First-principles data

Within LAK on r2SCAN geometries, an O atom (bonded to 2 In and 2 Zn; 3.55 Å from the defect) at interstitial H (charge +1; as a hydroxyl; nearest metals In at 2.5 Å, In at 2.6 Å, Zn at 2.8 Å, In at 3.1 Å and Ga at 3.3 Å) in a-In–Ga–Zn–O with cation ratio In:Ga:Zn = 10:1:1 (remark: such values missed their lab check; a learned potential made the glass) is found to have a C_Q(¹⁷O) of 1.73 MHz.

the reaction Sc(Me-amd)(Cp)* → Sc(Me-amd)* + (Cp)* on Al/Sc-terminated Al3Sc(111) (Me-amd: N,N'-dimethylacetamidinate) was studied in r2SCAN+rVV10//rev-vdW-DF2 (remark: this method puts whole depositions too far uphill), where its reaction energy relative to isolated adsorbed species, without coadsorbate interactions equals 0.85 eV.

the WHCl2⁺ + Cl + 2e⁻ channel in electron ionization of gaseous WHCl3 was studied in B2GP-PLYP-D3(BJ)//ωB97X-D3(BJ) (remark: not checked against measurements), where its 0 K thermochemical limit for the reaction equals 12.39 eV.

Within PBE0-D3(BJ)//ωB97X-D3(BJ), the gas-phase dissociative ionization e⁻ + Ni(CO)3(NH3) → Ni(CO)2(NH3) + CO⁺ + 2 e⁻ (remark: not checked against measurements) is found to have a 0 K thermochemical limit for the reaction of 15.11 eV.

The etch step (*Si)Si(OH)3 → *Si(OH) + Si(OH)2(g) (Si(OH)2 leaving) on Si(111), with one H on each top Si atom (1.15 nm² cell) was studied in RPBE//r2SCAN+rVV10 (remark: r2SCAN+rVV10 missed its lab check on barriers; a lower path may exist; the products lie above the transition state; the saddle covers only part of the step), where its reaction barrier equals 1.81 eV and its max(E_later − E_earlier) over all pairs of states on the reaction pathway, desorption included equals 1.81 eV.

Within CCSD(T)//ωB97X-D3(BJ), the gas-phase ion-pair formation e⁻ + MoCp(OH) → Mo(OH)⁺ + Cp⁻ + e⁻ (remark: not checked against measurements; some of this molecule's thresholds have a large triples correction) is found to have a 0 K thermochemical limit for the reaction of 10.02 eV.

Within harmonic transition-state theory on r2SCAN+rVV10//rev-vdW-DF2, the reaction TiF* → Ti* + F* on Si/Ti-terminated C54-TiSi2(131) (axes a < b < c) (remark: the same calculation in rev-vdW-DF2 missed its lab check on barriers) is found to have a log10(k_f/s⁻¹) at 200 °C of -1.5, a log10(k_f/s⁻¹) at 300 °C of 1.1, a log10(k_f/s⁻¹) at 400 °C of 2.9 and a base-10 logarithm of the per-site reverse rate constant in s⁻¹ at 300 °C and unit coverages of 6.5.

Within LAK ΔSCF on r2SCAN geometries, an In atom (with a share of the trapped electrons; neighbours O at 2.05, 2.18, 2.25, 2.29 and 2.35 Å; nearest metal In at 2.99 Å; 1.94 Å from the defect) at an O vacancy (charge 0; the missing O was bonded to 3 In and 1 Zn; nearest metals In at 1.9 Å, In at 2.2 Å, Zn at 2.3 Å, In at 2.3 Å and Zn at 3.2 Å) in a-In–Ga–Zn–O with cation ratio In:Ga:Zn = 4:2:3 (remark: not checked against measurements; a learned potential made the glass; it may ionize in a larger cell) is found to have a XPS chemical shift ΔE_b of the In 3d level relative to its mean in the defect-free film of -0.74 eV.

the gas-phase reaction GaMe2(OiPr) → GaMe2(OH) + propene was studied in CCSD(T)//PBE0-D3(BJ) (remark: not checked against measurements), where its ΔH_298K for the reaction equals 56.7 kJ mol⁻¹.

A Si atom (bonded to 1 H at 1.46 Å and 3 O at 1.61 to 1.62 Å; bonded to the added H; 2.9 Å into the amorphous SiO2 from the SiO2/HfO2 interface nearest the channel's upper face) at interstitial H (charge -1; 2.2 Å into the amorphous SiO2 from the Si/SiO2 interface at the channel's upper face) in a stack of HfO2 on Si(001) with an interfacial SiO2 layer was studied in PBEsol ΔSCF on HSE06 geometries (remark: atoms' shifts narrowly missed their lab check; one small model of the interface; includes a wider rearrangement of the stack; the frozen core made Si's shifts 12% too large in test molecules; includes this model's interface dipole), where its Si 2p CLS vs. the average BE inside defect-free Si equals 2.79 eV, its Si 2p initial-state shift with respect to the average binding energy in the interior of the silicon without the defect equals 0.76 eV and its screening contribution to the Si 2p binding-energy shift with respect to the average inside the silicon without the defect equals 2.03 eV.

Ge-doped monoclinic ZrO2 (P21/c) with 6.25% of cation sites substituted (+1% biaxial strain relative to the polar phase's (001) plane, lowest-energy orientation for this phase, one Zr30Ge2O64 SQS cell) was studied in r2SCAN+rVV10 (remark: not checked against measurements), where its average clamped static dielectric constant equals 19.6, its out-of-plane static dielectric constant at constant strain, long and twofold axes lying in the film plane equals 22.5, its orientationally averaged ε_∞ equals 4.83, its lowest principal low-frequency permittivity at constant strain, electronic plus ionic equals 16.5, its second-largest principal static permittivity at constant strain equals 19.7 and its ε_max^S (static, largest principal value) equals 22.5.

Within PBEsol ΔSCF on r2SCAN geometries, H_i–As_Si in 4H-SiC (4H polytype, charge 0, on the Si site with 4 C at 1.88 to 1.89 Å, atom: C with 4 Si at 1.86 to 1.89 Å, 2.2 Å from the defect) (remark: such values missed their lab check) is found to have a C 1s binding energy shift with respect to the corresponding site in the pristine bulk of -0.21 eV and a C 1s XPS chemical shift vs. the mean of all carbon sites in the defect-free crystal of -0.18 eV.

Within PBE0-D3(BJ)//ωB97X-D3(BJ), the reaction of Al(CH3)2Cl with HI to form Al(CH3)2I and HCl in the gas phase is found to have a 298 K reaction enthalpy of 9.3 kJ mol⁻¹.

A C atom (in C3H9Si; bonded to 3 H and Si) of the adsorbed product of the step SiHMe3 → SiMe3* + H* on adsorbate-free Mo(110) (surface coverage 0.89 nm⁻²) was studied in r2SCAN ΔSCF on r2SCAN+rVV10 geometries (remark: its lab check passed, but had no case like this; the product may have lower forms), where its C 1s BE (vs. E_F, one-point calibration to experiment) equals 283.82 eV.

the aqueous conversion of [Pb(SO4)(H2O)3] (distorted seesaw, singlet, ligand bound by 1 sulfuryl O) to [Pb(SO4)(H2O)4] (square pyramidal, singlet, ligand bound by 1 sulfuryl O) (balanced by liquid water; ligand, in any protonation state: sulfate) was studied in r2SCAN-D4/SMD//B3LYP-D4 with no outer waters (remark: not checked against measurements), where its change in standard Gibbs free energy at 25 °C equals 7.2 kJ mol⁻¹.

Within LAK, hcp Pb (remark: not checked against measurements; the lattice has imaginary phonons at 295 K in one or more functionals) is found to have an areal ballistic conductance for transport normal to the (0001) plane of 0.890 ×10¹⁵ S/m², an areal ballistic conductance for transport normal to the (10-10) plane of 0.823 ×10¹⁵ S/m², an areal ballistic conductance for transport normal to the (11-20) plane of 0.797 ×10¹⁵ S/m², an areal ballistic conductance for transport normal to the (10-11) plane of 0.874 ×10¹⁵ S/m² and a mean ballistic G/A, averaged over all planes of 0.866 ×10¹⁵ S/m².